A substitutional Ta impurity at the Al site (TaAl) in zinc blende aluminium phosphide (#216) (neutral, 2 unpaired electrons) was studied in DFT-PBEsol, where its interatomic separation r(Ta-P) for the 4 P atoms closest to Ta equals 2.42 angstrom and its Ta–P stretching force constant for the 4 nearest P neighbors equals 10.0 eV/Å².